Calculated properties

anatase TiO2 [I41/amd, #141], Ti-site Sc (Sc_Ti), charge -1, atom: O with 2 Ti at 1.90 to 1.91 Å and 1 Sc at 2.12 Å, 2.1 Å from the defect | PBEsol ΔSCF on r2SCAN geometries (remark: such values missed their lab check) | core-level O 1s binding-energy shift (relative to the perfect crystal) -0.23 eV
monoclinic HfO2 [P21/c], Si on Hf's site, in its lowest form at each charge | DD-r2SCAN (remark: not checked against measurements) | lowest principal value of the elastic dipole (positive if it expands the crystal) (charge 0) -18.0 eV | middle principal value of the elastic dipole (positive if it expands the crystal) (charge 0) 4.0 eV | highest principal value of the elastic dipole (positive if it expands the crystal) (charge 0) 6.3 eV
HfSi [Pnma, #62], interstitial O (O_i) | DFT (r2SCAN) | relaxation volume (192-site supercell) 10.8 Å³ | distance from the defect atom to the nearest Si atom 1.71 Å | Bader charge of the O defect atom -1.61 e
the aqueous equilibrium C5H11NO2S ⇌ C5H10NO2S⁻ + H⁺, ligand, in any protonation state: L-methioninate | r2SCAN-D4/SMD//B3LYP-D4 with 12 explicit outer waters (remark: the method's mean absolute error on like measurements is 2.0 log units) | pKa at 25 °C 8.0
Si2ON2 [Cmc21], interstitial Al | r2SCAN with HSE06 band edges (remark: a lower state may be missing; the guest may have taken a host atom's site) | zero phonon line (hole capture at charge 0) 3.77 eV | relaxation energy (hole capture at charge 0) 1.35 eV | emission width at 300 K (hole capture at charge 0) 0.72 eV
dissociative electron capture by Te(CF3)Cl in the gas phase giving TeCl + CF3⁻ | PBE0-D3(BJ)//ωB97X-D3(BJ) (remark: not checked against measurements) | thermochemical threshold energy at 0 K 0.48 eV
aqueous cleavage of the Si-O bond of Si(CH3)3-OSi(OH)3 (a cluster model of a silylated oxide or low-k film) by water (helped by NH3), 3 additional explicit water molecules, 1 M etchant, direct pathway without adduct formation | ωB97M-V/C-PCM//B3LYP-D4 (remark: this method missed its lab check) | Gibbs energy barrier at 25 °C (largest rise from the reactants or any minimum reached first) 100.9 kJ/mol | log10 of the Eyring rate per bond in s⁻¹ (25 °C, 1 mol/L of etchant) -4.9
bare C54-TiSi2(001), C atom (bonded to H, 2 C and Co, and to Ti of the surface; C-C 1.45 Å, C-Co 2.00 Å, C-surface Ti 2.45 Å) of intact adsorbed CoCp2, coverage 0.64 per nm² | PBEsol ΔSCF on r2SCAN+rVV10 geometries (remark: not checked against measurements; the thin slab distorts; the surface is metastable, as it has a lower form; partly dissociated, with a bond stretched by over 18%) | core-level C 1s binding-energy shift (relative to C bonded to 4 H in gaseous CH4, after adding the adsorbate-free surface's work function) -2.61 eV
the gas-phase dissociative electron attachment e⁻ + IrCl(NH2) → Ir(NH2)⁻ + Cl | PBE0-D3(BJ)//ωB97X-D3(BJ) (remark: not checked against measurements; a ground state's spin is unsure) | thermochemical threshold energy at 0 K 3.00 eV
Mg solute at the Σ5(310)[001] STGB in bcc Mo, solute coverage of one atom per 0.78 nm² | RPBE (remark: the same calculation in r2SCAN missed its lab check) | segregation energy from a substitutional site in bulk Mo (negative if bound) (most stable site) -0.22 eV
4H-SiC [P63mc, #186], diffusion of Si-site Bi via Si vacancies, path: the lowest for long-range travel within one plane, charge +1 | DFT (r2SCAN) (remark: a rival form or path lies close; the supercell may bias an open shell's anisotropy; not checked against measurements) | migration barrier at a hydrostatic volume change of -1.5% 6.732 eV | migration barrier at a hydrostatic volume change of +1.5% 6.240 eV | migration barrier at -2% biaxial strain in the (001) plane 7.195 eV | migration barrier at +2% biaxial strain in the (001) plane 5.910 eV | migration barrier at -1% strain under uniaxial stress along [100] in the most favourable orientation 6.630 eV | migration barrier at +1% strain under uniaxial stress along [100] in the most favourable orientation 6.388 eV
gaseous Ag(hfac)(PMe3), hfac: hexafluoroacetylacetonato | PBE0-D3(BJ) | shortest Ag-O distance (centre to ligand) 2.236 Å | longest Ag-O distance (centre to ligand) 2.243 Å | Ag-P distance (centre to ligand) 2.317 Å | intrinsic atomic orbital charge on the central Ag 0.58 e | Bader charge on the central Ag 0.47 e
fluorinated silica glass (SiOF) at 7 at.% F (simulated as Si36F8O68), reaction Si-F + H2 → Si-H + HF of one molecule with one Si-F bond, at one 1.59 Å bond picked for a low transition state, with the attacked Si bonded to F at 1.59, O at 1.60, O at 1.60 and O at 1.62 Å, and the leaving F to 1 Si, before the molecule comes | r2SCAN+rVV10 (remark: the glass is a bond-switching model) | Bader charge of the attacked Si 3.28 e | Bader charge of the leaving F -0.85 e
amorphous phase of In-Ga-Zn-O with 4:1:1 cation stoichiometry, Ga atom (bonded to 4 O; to 5 O without the defect; 2.35 Å from the defect) at an O vacancy holding two H (charge 0; as two H on metals; the missing O was bonded to 3 In and 1 Ga; nearest metals In at 2.2 Å, In at 2.2 Å, In at 2.2 Å, Ga at 2.3 Å and In at 3.1 Å) | HSE06 on r2SCAN geometries (remark: such values missed their lab check; a learned potential made the glass) | quadrupole coupling C_Q of ⁷¹Ga 13.4 MHz
gaseous Al(CF3)⁺, doublet, cation of: (trifluoromethyl)aluminium | ωB97X-D3(BJ) | zero-point energy 0.357 eV | lowest harmonic wavenumber 134 cm-1 | highest harmonic wavenumber 1299 cm-1
ZnGaInO4 [P2/m, #10], Zn antisite on the Ga site next to interstitial H (Zn_Ga–H_i), cation-ordered cell, M = 1 μB at charge +1, M = 0 μB at charge 0 | DD-r2SCAN | mass-weighted displacement ΔQ between the charge states (+1/0) 3.29 amu^½ Å | largest displacement of an atom between the charge states (+1/0) 0.28 Å
individual Bi atom on a substrate-free, vacancy-free h-BN single layer | r2SCAN+rVV10 (remark: not checked against measurements; assumes that the spin changes freely) | barrier to pass through the sheet from where it lands 11.16 eV
low-cristobalite SiO2 (101) facet terminated by single silanols at 4.9/nm², Mo atom (in Cl2MoO; bonded to O and 2 Cl, and to 2 O of the surface) of the adsorbed product of the step O-MoOCl3* + H → O-MoOCl2* + HCl (earlier: MoOCl4 binds at O-H and loses Cl as HCl), surface coverage 0.61 nm⁻² | r2SCAN ΔSCF on r2SCAN+rVV10 geometries (remark: its lab check passed, but had no case like this; its calibration, in a metal, may not carry over; the product may have lower forms; about the mean of a spin-split line; functionals disagree widely; less sure for a transition metal in a compound) | core-level Mo 3d5/2 binding energy (from the vacuum level of the adsorbate-free surface, calibrated to one measured line) 237.80 eV
Ir(PF3)2 on Al/Ir-terminated IrAl(110) | r2SCAN+rVV10//rev-vdW-DF2 (remark: the same calculation in rev-vdW-DF2 missed its lab check) | formation energy (against Ir(s), HF(g), PH3(g) and H2(g)) -5.92 eV
reactant-complex minimum on the gas-phase potential energy surface for the silylation RhCl3 + SiH4 → Rh(SiH3)Cl2 + HCl, total electron spin 0 | ωB97X-D3(BJ) | Rh-Cl distance (bond that the reaction breaks) 2.22 Å | Rh-Cl Mayer bond order (bond that the reaction breaks) 0.97 | H-Si distance (bond that the reaction breaks) 1.88 Å | H-Si Mayer bond order (bond that the reaction breaks) 0.29 | Rh-Si distance (bond that the reaction forms) 2.21 Å | Rh-Si Mayer bond order (bond that the reaction forms) 0.86
zincblende InP, interstitial Fe (Fe_i), atoms exchanged with reservoirs of the pure elements | r2SCAN+rVV10 with HSE06 band edges (remark: a lower state may be missing; not checked against measurements) | formation energy with Fermi level in mid gap 1.85 eV | most stable charge with Fermi level in mid gap 1 e
(0001) facet of a graphite crystal, one impact of a neutral 5 eV Ar atom, impact at 60° to the surface normal on a slab at 0 K, incoming line at perpendicular distances of 1.74 and 1.03 Å from two uppermost C atoms | PBEsol molecular dynamics (remark: not checked against measurements; one trajectory, not a mean) | number of the slab's bonds left broken 0.00
aqueous cleavage of the Si-O bond of Si(OSi(OH)3)2F-OSi(OH)3 (a cluster model of SiO2) by HF2⁻, explicit solvation by 3 further H2O, 1 mol dm⁻³ etchant, by an associative mechanism | r2SCAN-D4/SMD//B3LYP-D4 (remark: this method missed its lab check) | Gibbs energy of the reactant complex relative to the separated reactants (25 °C) -25.5 kJ/mol | Gibbs energy of the first transition state relative to the separated reactants (Si-F forms and H transfer, 25 °C) 23.3 kJ/mol | Gibbs energy of the first intermediate relative to the separated reactants (adduct, 25 °C) 2.4 kJ/mol | Gibbs energy of the second transition state relative to the separated reactants (H transfer, 25 °C) 11.3 kJ/mol | Gibbs energy of the second intermediate relative to the separated reactants (adduct, 25 °C) 8.6 kJ/mol | Gibbs energy of the third transition state relative to the separated reactants (Si-O breaks, 25 °C) 21.4 kJ/mol
wurtzite GaN alloyed with Zn and Zr at 16.7% and 16.7% of the cation sites, respectively, unstressed single-domain crystal, disorder represented by a single Ga32Zn8Zr8N48 quasirandom cell | r2SCAN+rVV10 (remark: not checked against measurements) | elastic constant C11 292 GPa | elastic constant C12 138 GPa | elastic constant C13 116 GPa | elastic constant C33 269 GPa | elastic constant C44 76 GPa
fluorine-on-oxygen substitutional defect in amorphous indium-gallium-zinc oxide (In:Ga:Zn molar ratio of 4:2:3), O site originally coordinated by two Ga at 1.89 and 1.92 Å and two In at 2.29 and 2.30 Å | HSE06 (relaxed in HSE06) (remark: a learned potential made the glass; not checked against measurements; one site in one model) | reaction energy of filling the O vacancy (negative if favourable) (from ½F2, charge 0 when empty and +1 when filled, Fermi level at the conduction band minimum) -4.78 eV | reaction energy of filling the O vacancy (negative if favourable) (from ½F2, charge +2 when empty and +1 when filled, Fermi level at the conduction band minimum) -3.92 eV
proton bound to O at the 180° domain wall on (100) in tetragonal PbTiO3, pseudomorphic to SrTiO3, q = +1, defect coordinates (0, 0.5, 0.5) referred to the non-polar parent structure, defect coverage of one per 65 Å² of wall | r2SCAN+rVV10 | shortest bond of H (at its best place at the wall) 0.97 Å | Bader charge of H (at its best place at the wall) 0.56 e | shortest bond of H (in its preferred domain) 0.97 Å | Bader charge of H (in its preferred domain) 0.53 e
gas-phase dissociative electron attachment e⁻ + Au(CNMe) → Au⁻ + CNMe, CNMe: methyl isocyanide | ωB97M-V//ωB97X-D3(BJ) (remark: not checked against measurements) | thermochemical threshold energy at 0 K -1.03 eV
bare W(110) surface, reaction Ru(EtCp)2 → C14H17Ru* + H* (by C-H scission; Ru(EtCp)2 = bis(ethylcyclopentadienyl)ruthenium) at a full inhibitor layer of aniline (bound by aniline → C6H6N* + ½ H2; 2.0 per nm²), 1.48 nm² supercell | rev-vdW-DF2//r2SCAN+rVV10 (remark: not checked against measurements) | transition-state energy (relative to the separated reactants) -0.28 eV | activation barrier (from the adsorbed state) 0.67 eV | shift of the transition-state energy by the inhibitor (inhibited less uninhibited surface, each at its best site) 3.18 eV | reaction energy (from the separated reactants to the adsorbed products) -1.13 eV
the gas-phase dissociative electron attachment e⁻ + BCl3(NH3) → BCl2(NH3)⁻ (as loosely held pieces) + Cl | PBE0-D3(BJ)//ωB97X-D3(BJ) (remark: not checked against measurements) | thermochemical threshold energy at 0 K 4.63 eV
SiFI3* → SiI3* + F* on Ni/Si-terminated NiSi(111) | harmonic transition-state theory on r2SCAN+rVV10//rev-vdW-DF2 (remark: the same calculation in rev-vdW-DF2 missed its lab check on barriers; the path may rise further; only an estimate, as no saddle converged; further bonds break past the saddle) | log10 of the forward rate constant in s⁻¹ (200 °C) 8.7 | log10 of the forward rate constant in s⁻¹ (300 °C) 9.4 | log10 of the forward rate constant in s⁻¹ (400 °C) 9.8 | log10 of the backward rate constant in s⁻¹ (300 °C, per site at unit coverages) -6.0 | log10 of the reaction probability per collision from the gas (300 °C) -1.6
interstitial H in a non-crystalline In-Ga-Zn mixed oxide (In:Ga:Zn = 5:1:6 by moles of metal), model 6 (162 atoms/cell), Fermi level at EC, reservoir ½H2 | HISS (remark: a learned potential made the glass; the activation energy is too high, to judge by measurements) | lowest formation energy plus long-range migration barrier (charge +1) 0.57 eV
bare TiN(100), reaction WF6 → WF5* + F* at a full inhibitor layer of acetylacetone (enol) (bound by Hacac → C5H7O2* + ½ H2; 3.4 per nm²), less one molecule per cell,, 1.78 nm² cell, gas at 10 Pa | transition-state theory on r2SCAN+rVV10 (remark: not checked against measurements; from a constrained structure, not a true saddle; the rate leaves out the wait in a deeper state, so may be far too fast; the top may be a constrained point on the way into the layer; with estimated vibrations) | log10 of the reverse rate constant in s⁻¹ (400 °C) -7.8 | log10 of the reaction probability per collision (400 °C) 0.0